DFT results

Crystal & Space group & System & Theory & Remark & Result \\
\hline
pristine Co(0001) & - & ordered monolayer of the phosphonic acid C12H27O3P (R-PO(OH)2 → RPO3* + H2, R = dodecyl), grafting density 4.76 molecules/nm², 1 per simulation cell & BEEF-vdW on rev-vdW-DF2 geometries & not checked against measurements & reaction energy per molecule relative to the uncoated surface and gas-phase molecules (negative = favorable) -1.62 eV; φ (uncoated substrate) 5.13 eV \\
free pair of neutral arsenic and indium atoms & - & spin-polarized (unrestricted), lowest state found & scalar-relativistic ωB97M-V & unlike r2SCAN's & difference between the numbers of majority- and minority-spin electrons at 0.4 Å 2; difference between the numbers of majority- and minority-spin electrons at 0.5 Å 0.00 \\
gas-phase reaction HfH4 + H2S → HfH3(SH) + H2 & - & - & PBE0-D3(BJ) & - & modulus of the imaginary harmonic frequency of the transition structure 366 1/cm; d$_{TS}$(S-H), breaking bond 1.454 angstrom; d$_{TS}$(Hf-H), breaking bond 1.892 angstrom; r$_{TS}$(H-H, forming) 1.371 angstrom; transition-state Hf-S bond length (bond being formed) 2.766 angstrom \\
Nb$_2$N (diniobium nitride) & P-31m & Mo diffusion via vacancies, Nb-site substitutional–vacancy pair, vacancy also on the Nb site & DFT (r2SCAN) & - & Q$_B$(Mo, TS) from Bader charge analysis 0.36 e; μ(Mo) at the transition state 0.45 μ_B; saddle-point relaxation volume -2.5 Å3; shortest Mo-N interatomic distance at the saddle point 2.02 angstrom; shortest Mo-Nb interatomic distance at the saddle point 2.52 angstrom \\